Simulation summary

| Crystal | Symmetry | Method | Result |
|---|---|---|---|
| LaCuS2 | P21/c | DFT-PBE | net moment 0.00 μB/atom |
| Ag6V2O7 | R-3 | r2SCAN+rVV10 | density 6.40 g/cm³; energy above competing phases 76 meV/atom; cohesive energy 4.49 eV/atom |